According to r2SCAN+D3(BJ)-ATM, K3BO3 [P63/m] (remark: doubtful: it includes the strain energy of another functional's geometry) has a formation energy of -2.1 eV/atom. At the r²SCAN level, InLuMg2Y2 [P-3m1] (+1.5% biaxial strain in (0001), no Poisson relaxation) shows a density of states within about 0.2 eV of the Fermi level of 0.731 states/eV per atom, an energy relative to the unstrained cell of 5.261 meV/atom and a mean in-plane stress, positive in tension of 2.036 GPa. According to WC+SOC, ordered NbAs0.125P0.875 [Cmm2] (+1.6% isotropic strain within the (010) plane) has a density of states within about 0.4 eV of the Fermi level of 0.292 states/eV per atom. At the WC level, MoTaW4 [Cmm2] shows a density of states within about 0.2 eV of the Fermi level of 0.427 states/eV per atom.